gaseous TaCl3(hfac), name: trichloro(hexafluoroacetylacetonato)tantalum by ωB97M-V//ωB97X-D3(BJ) (remark: not checked against measurements) => adiabatic ionization energy 7.39 eV
thallium-doped diamond (Fd-3m, 1.56% of C sites substituted, 2.8×10²¹ cm⁻³), periodic array of neutral dopants, at the undoped r2SCAN lattice, no spin-orbit coupling by TASK on r²SCAN geometries (remark: not checked against measurements) => magnetic moment per dopant 0.97 μB, magnetic moment on Tl 0.16 μB, magnetic moment on Tl's neighbors 0.38 μB